First-principles data

CLa6Sb2(111) slab (Fm-3m), 17.3 Å thin film
functional: HSE06
work function φ: 2.78 eV

ScIn7N8 (C2/m), As substituting for N (site 1 of 4), 1 in 16
functional: MS1
remark: doubtful: it includes the strain energy of another functional's geometry
substitutional energy: 2.85 eV

GePt2 (P31m), Ga_Pt center (11-fold site), 1/18 substitution
functional: r2SCAN
substitutional energy: 0.26 eV

AsGa3In4P6 (Imm2), V_In[0] center (site 2 of 4), 28-atom host supercell
functional: r2SCAN
mean outward relaxation of the nearest neighbours around the defect: -0.139 angstrom
largest displacement of a host atom: 0.142 angstrom